DFT results

| Crystal | System | Method | Remark | Result |
|---|---|---|---|---|
| amorphous SiO2 surface with an OH density of 4.1 nm⁻² | reaction C2F3O2* + H* → CF3COOH at a full inhibitor layer of CF3COOH (bound by CF3COOH + OH* → C2O2F3* + H2O; 3.4 per nm²), 1.45 nm² supercell | ωB97M-V//r2SCAN+rVV10 | r2SCAN+rVV10 missed its lab check on layers' densities and losses; a lower path may exist; one patch of a glass that a learned potential made; the products lie above the transition state; the slab has a lower form | activation energy barrier 0.74 eV |
| mono-H-terminated Si(111), one H per top-layer Si | etch step (*Si)3SiF + F(g) → (*Si)2SiF2 + *Si• (F• breaking the Si-Si back bond), 1.15 nm² surface cell | RPBE//r2SCAN+rVV10 | r2SCAN+rVV10 missed its lab check on barriers; a barrierless path may exist; its electronic state is in doubt; semilocal DFT tends to lower or remove radicals' barriers; the etchant has already bound at the start; the saddle may be that of another motion | reaction barrier with respect to the path's starting point 0.51 eV; transition state energy with respect to the separated reactants -2.51 eV |